Calculations on PbZn<sub>4</sub>S<sub>2</sub>Se<sub>3</sub> [R3m] with r2SCAN yield a heat of formation of -0.77 eV atom⁻¹.

With r²SCAN+D3(BJ)-ATM, we obtain for ScAl<sub>2</sub>F<sub>9</sub> [P-3m1] a heat of formation of -3.99 eV atom⁻¹.

Calculations on CsRbLi<sub>4</sub>Cl<sub>6</sub> [C2/m] with PBEsol+D3(BJ) (remark: doubtful: it includes the strain energy of another functional's geometry) yield a heat of formation of -2.03 eV atom⁻¹.

Calculations on Y<sub>2</sub>ZrAg<sub>3</sub> [P-3m1] with N12 yield a heat of formation of -0.10 eV atom⁻¹.

Calculations on Ta<sub>3</sub>TiN<sub>2</sub> [P3m1] with optPBE-vdW yield a heat of formation of -1.03 eV atom⁻¹.

Calculations on BaMgAgGe<sub>2</sub> [I-4m2] with PET-OMAD-S (machine-learned potential) yield a heat of formation of -0.45 eV atom⁻¹.

With PET-OMAD-S (machine-learned potential), we obtain for ZrAuAg [I4mm] a heat of formation of -0.39 eV atom⁻¹.

With vdW-DF-cx, we obtain for Sn4Ge7Pb [P3m1] (remark: doubtful: it includes the strain energy of another functional's geometry) a heat of formation of 0.14 eV atom⁻¹.